Computed values

Q: What does r2SCAN ΔSCF on r2SCAN+rVV10 geometries give for a Br atom (in BrSi; bonded to Si) of reacted SiBr4 (split into BrSi (on Ru), 2 × Br (on Al and Ru) and Br (on Ru)) on clean (110) surface of RuAl (coverage 1.00 per nm²) (remark: not checked against measurements; other products may be lower)?
A: The Br 3d5/2 binding energy plus the adsorbate-free surface's work function minus the 3d5/2 binding energy of Br bonded to Si in gaseous SiBr4 is -2.49 eV, the Br 3d5/2 initial-state shift vs. Si-bound Br in SiBr4(g), adsorbate-free surface work function added is -0.20 eV and the Br 3d5/2 BE shift due to final-state effects, referenced to Br bound to Si in SiBr4 vapor (WF of the adsorbate-free surface added to the BE) is -2.29 eV.

Task: estimate the HSE06 ΔSCF on r2SCAN+rVV10 geometries result for a Br atom (in Br3Hf; bonded to Hf, and to Hf of the surface; Br-Hf 2.75 Å, Br-surface Hf 2.88 Å) of the adsorbed product of the step O-H* + HfBr4 → O-HfBr3* + HBr on OH-terminated m-HfO2(-111) (terminal OH: 2.3 nm⁻², bridging OH: 2.3 nm⁻²) (coverage 0.76 per nm²) (remark: not checked against measurements; the product may have lower forms).
Answer: Br 3d5/2 binding energy shift relative to Br bonded to Hf in gas-phase HfBr4 -2.45 eV

Task: estimate the RPBE ΔSCF on r2SCAN+rVV10 geometries result for a Br atom (bonded to Hf, and to 2 W of the surface; one of 2 alike) of intact adsorbed HfBr4 on W(110) (clean surface) (coverage 0.88 per nm²) (remark: not checked against measurements; at best metastable, as a reacted form is lower).
Answer: Br 3d5/2 binding energy plus the adsorbate-free surface's work function minus the 3d5/2 binding energy of Br bonded to Hf in gaseous HfBr4 -1.59 eV

Q: What does r2SCAN ΔSCF on r2SCAN+rVV10 geometries give for a Br atom (in BrSi; bonded to Si) of reacted SiBr4 (split into BrSi (on Ru) and 3 × Br (on Ru)) on bare Ru(0001) (coverage 0.99 per nm²) (remark: not checked against measurements; other products may be lower)?
A: The Br 3d5/2 binding energy plus the adsorbate-free surface's work function minus the 3d5/2 binding energy of Br bonded to Si in gaseous SiBr4 is -2.40 eV, the Br 3d5/2 initial-state shift vs. Si-bound Br in SiBr4(g), adsorbate-free surface work function added is -0.09 eV and the Br 3d5/2 BE shift due to final-state effects, referenced to Br bound to Si in SiBr4 vapor (WF of the adsorbate-free surface added to the BE) is -2.31 eV.

Q: What does PBEsol ΔSCF on r2SCAN+rVV10 geometries give for a Br atom (in Br2HHfS; bonded to Hf; one of 2 alike) of the adsorbed product of the step O-HfBr3* + H2S → O-HfBr2(SH)* + HBr (earlier: HfBr4 binds at O-H and loses Br as HBr) on α-cristobalite SiO2(101) slab with single (Q3) silanols at a coverage of 4.9 nm⁻² (coverage 0.61 per nm²) (remark: not checked against measurements; the product may have lower forms)?
A: The Br 3d5/2 binding energy shift relative to Br bonded to Hf in gas-phase HfBr4 is -1.31 eV.

Task: estimate the r2SCAN ΔSCF on r2SCAN+rVV10 geometries result for a Br atom (bonded to Zr, and to Cu of the surface; one of 2 alike) of intact adsorbed ZrBr4 on Cu(111) (clean surface) (coverage 1.14 per nm²) (remark: not checked against measurements).
Answer: Br 3d5/2 binding energy plus the adsorbate-free surface's work function minus the 3d5/2 binding energy of Br bonded to Zr in gaseous ZrBr4 -2.28 eV, Br 3d5/2 initial-state shift vs. Zr-bound Br in ZrBr4(g), adsorbate-free surface work function added 0.03 eV and Br 3d5/2 BE shift due to final-state effects, referenced to Br bound to Zr in ZrBr4 vapor (WF of the adsorbate-free surface added to the BE) -2.31 eV